1. I-42d CdGeAs2 (110) grown on I-43m Li3NbO4 (110): r2SCAN+rVV10 with HSE06 band edges valence offset (film less substrate) 3.79 eV, conduction offset (film less substrate) -1.24 eV
2. Pm-3m NiAl (111) on top of I-43d Bi4Ge3O12 (110): r2SCAN+rVV10 (remark: this method failed a lab check: work of separation) work of separation 2.40 J/m²
3. Fm-3m Au (111)/Pmc21 AlInN2 (110) [wurtzite (10-10)] Schottky contact: r2SCAN+rVV10 with HSE06 band edges (remark: this method failed a lab check: a barrier's change between two metals on one substrate) electron barrier 0.915 eV, hole barrier 1.60 eV
4. Fm-3m NdSe (100) on top of P63/mmc SrAgP (10-10): r2SCAN+rVV10 shortest distance across 2.49 Å, interface dipole -0.360 eV
5. R-3m TlSbTe2 (10-14) grown on Pmc21 AlInN2 (100) [wurtzite (11-20)]: r2SCAN+rVV10 with HSE06 band edges valence offset (film less substrate) 1.68 eV, conduction offset (film less substrate) -0.727 eV
6. Fm-3m Pt(110) on Pm-3m PbTiO3(110), fit 4: r2SCAN+rVV10 shortest distance across 2.04 Å, interface dipole 1.89 eV
7. Nb (110) coating on Al-terminated Ti2AlC (0001) (211 MAX type): r2SCAN+rVV10 work of separation 3.92 J/m², work of adhesion (at most twice the metal's surface energy) 3.92 J/m², contact angle 54.5 degrees, spacing 2.25 Å
8. Pnma MgB4(100) on R-3m Bi2Te3(0001): r2SCAN+rVV10 with HSE06 band edges valence offset (film less substrate) 1.67 eV, conduction offset (film less substrate) 2.09 eV
9. I4/mmm SrO2 (001) grown on Fddd Sc2S3 (001): r2SCAN+rVV10 with HSE06 band edges valence offset (film less substrate) -1.61 eV, conduction offset (film less substrate) 1.17 eV
10. I-42d CuGaSe2(110) on F-43m GaP(110): r2SCAN+rVV10 work of separation 1.56 J/m², shortest distance across 2.20 Å, interface dipole -0.00144 eV
11. Tc3Rh/a-ZrO2 gate stack: DFT-r2SCAN (remark: a learned potential made the glass; this method failed a lab check: effective work function on HfO₂) effective work function 4.29 eV
12. Hf3Ta2Ge3 (P63/mcm), partner: Zn(0001), face: (1 1 1): DFT-r2SCAN work of adhesion to Zn(0001) by r2SCAN 2.10 J/m², wetting ratio with Zn(0001) by r2SCAN 2.697
13. P21/c As2S3 (010) grown on I-42d CuInSe2 (110): r2SCAN+rVV10 with HSE06 band edges valence offset (film less substrate) -1.21 eV, conduction offset (film less substrate) 0.754 eV
14. P6/mmm NbAu2(11-20) on P-42m AgIn5Se8(001): r2SCAN+rVV10 shortest distance across 2.51 Å, interface dipole -0.158 eV
15. P6/mmm TaB2 (10-11) on top of Pm-3n Nb3Au (110): r2SCAN+rVV10 work of separation 4.22 J/m², shortest distance across 2.17 Å, contact potential 0.401 eV
16. MoTe2 on PtSTe: HSE06 with r2SCAN's spin-orbit shift calculated lower sheet's gap 1.23 eV, calculated upper sheet's gap 1.37 eV
17. P21/m HfTe3 (001)/Fm-3m Mg2Sn (111) Schottky contact: r2SCAN+rVV10 with HSE06 band edges (remark: this method failed a lab check: a barrier's change between two metals on one substrate) electron barrier 0.394 eV, hole barrier -0.353 eV
18. R-3m LaCuO2 (01-12) on top of P63/mmc YCuO2 (11-20): r2SCAN+rVV10 work of separation 1.40 J/m², shortest distance across 2.23 Å, interface dipole 0.0914 eV
19. P6/mmm ZrB2 (10-11)/P42/mnm GeO2 (110) Schottky contact: r2SCAN+rVV10 with HSE06 band edges (remark: this method failed a lab check: a barrier's change between two metals on one substrate) electron barrier 0.719 eV, hole barrier 3.03 eV
20. P21/c MoO2 (10-1)/C2/m Ca3V2O8 (100) Schottky contact: r2SCAN+rVV10 with HSE06 band edges (remark: this method failed a lab check: a barrier's change between two metals on one substrate) electron barrier 1.68 eV, hole barrier 3.32 eV
21. P42/mnm GeO2 (110) grown on I-42d CuGaSe2 (101): r2SCAN+rVV10 with HSE06 band edges valence offset (film less substrate) -3.27 eV, conduction offset (film less substrate) -0.887 eV
22. Na2Sr6Ni (Fm-3m): DFT-r2SCAN net moment 0.00 μB/atom
23. Cmcm VB (010)/Fm-3m CaF2 (110) Schottky contact, coincidence cell 2: r2SCAN+rVV10 with HSE06 band edges (remark: this method failed a lab check: a barrier's change between two metals on one substrate) electron barrier 2.11 eV, hole barrier 7.38 eV
24. tetragonal MoGe2: r2SCAN+rVV10 with HSE06's edges Schottky barrier for electrons against GaN(10−10) by r2SCAN+rVV10 with HSE06's edges 1.23 eV, Schottky barrier for holes against GaN(10−10) by r2SCAN+rVV10 with HSE06's edges 2.01 eV
25. Pna21 BiInO3(010) on F-43m InP(110): r2SCAN+rVV10 with HSE06 band edges valence offset (film less substrate) -1.25 eV, conduction offset (film less substrate) 1.21 eV
26. P42/mnm ZnF2(110) on P63mc CdS(10-10): r2SCAN+rVV10 with HSE06 band edges valence offset (film less substrate) -2.62 eV, conduction offset (film less substrate) 1.35 eV
27. BaCuScS3 (Cmcm): DFT-r2SCAN net moment 0.00 μB/atom
28. P6/mmm YSi2(10-11) on P-421m BaSe3(101): r2SCAN+rVV10 shortest distance across 2.32 Å, interface dipole 0.361 eV
29. Fd-3m PrPt2 (100) on top of Fm-3m Cu (100): r2SCAN+rVV10 work of separation 2.96 J/m², shortest distance across 2.51 Å, contact potential -0.374 eV
30. Pnnm NiSb2 (110) on top of I41/a BaWO4 (001): r2SCAN+rVV10 (remark: this method failed a lab check: work of separation) work of separation 0.432 J/m²
31. In0.3125Al0.25Ga0.4375As/ZnTe, strained to InAs0.25P0.75 (110): HSE06 + spin-orbit coupling hole barrier from the first layer into the second -0.0736 eV, calculated first layer's gap 0.795 eV, calculated second layer's gap 2.01 eV
32. Al3Lu/a-Al2O3 gate stack: DFT-r2SCAN (remark: a learned potential made the glass) work function of the parted electrode 3.65 eV, unrelaxed work of separation 1.82 J/m²